Simulation summary

Q: What does LDA give for WInO4 (Cmmm)?
A: The DOS within ~0.2 eV of EF is 0.221 states/eV per atom.

Q: What does DD-RSH-CAM give for zinc tin phosphide (P-4m2)?
A: The theoretical direct gap Eg,dir is 1.231 eV.
When ZnSnP2 (I-42d) is measured, the band gap is 1.66 eV (298 K, direct).

Task: estimate the PBEsol result for A-type Y2O3 (P-3m1) (+2.25% uniaxial strain along [1-100], other dimensions held).
Answer: total energy per atom referenced to zero strain 5.011 meV per atom and uniaxial stress (tension positive) 5.513 GPa

Task: estimate the SevenNet-l3i5 (machine-learned potential) result for GaGeSb (P-3m1).
Answer: bulk modulus K 41 GPa

Q: What does optB88-vdW give for PtCuMoTa (Pmmm)?
A: The volume is 15.3 Å^3/atom.

Q: What does r2SCAN+D3(BJ)-ATM give for In4N2PSb (P3m1) (-1% (0001) biaxial strain)?
A: The volume is 21.6 Å^3/atom.

Task: estimate the LDA result for Ta4Cu (Fmmm).
Answer: DOS within ~0.2 eV of EF 1.012 states/eV per atom

Q: What does PBEsol give for Au2WNb (Pmmm)?
A: The volume is 16.4 Å^3/atom.

Task: estimate the r2SCAN result for GaIrMg (I4mm) (-1% (001) biaxial strain) (remark: without LO-TO splitting).
Answer: highest-frequency Γ mode without LO–TO splitting 322 1/cm

Q: What does LDA give for aluminum thiophosphate (I-4) (+1.5% (001) biaxial strain, out-of-plane dimension fixed)?
A: The theoretical band gap is 2.33 eV.

Q: What does PBEsol give for Ni3Cu3Li2 (Fmmm)?
A: The bulk modulus K is 133 GPa.

Q: What does N12 give for Mo2ZrTiSi2 (I4mm) (fixed TiZrTa2Si2 cell)?
A: The DOS within ~0.2 eV of EF is 0.644 states/eV per atom.